Task: estimate the PET-OMat-S (machine-learned potential) result for the manganese gallium copper nitride Mn₆GaCuN₂ (space group Fm-3m).
Answer: bulk elastic modulus 131 GPa

Task: estimate the PBEsol result for wurtzite aluminum nitride (in the GaN lattice).
Answer: lowest zone-center optical phonon frequency (negative if imaginary) 232.3 cm^-1

Q: What does PBE+D3(BJ) give for the calcium silver arsenide CaAgAs (space group P-62m) ((0001)-plane biaxial strain: +1.6%) (remark: without LO-TO splitting)?
A: The highest Γ-point phonon frequency is 236 cm^-1.

Task: estimate the HSE06@PBE result for AlGe₂TaO₆ (space group P4/mmm).
Answer: calculated Eg (direct) 2.396 eV

Task: estimate the PBEsol result for CaLaAlO4 (space group I4mm).
Answer: average volume per atom 11.9 A^3/atom

Q: What does LAK give for orthorhombic lithium manganese(III) oxide ((010)-plane biaxial strain: +1.5%)?
A: The net magnetic moment μ is 0.00 Bohr magnetons per atom.

Q: What does PBEsol give for the copper bismuth telluride CuBiTe₂ (space group R3m)?
A: The average volume per atom is 32.2 A^3/atom.

Q: What does PBE give for PtLa₂SiO₆ (space group P4/mmm)?
A: The a is 3.860 angstrom, the unit cell dimension c is 8.488 angstrom, the mass density is 7.837 g/cm^3 and the average nearest-neighbour interatomic distance is 2.021 angstrom.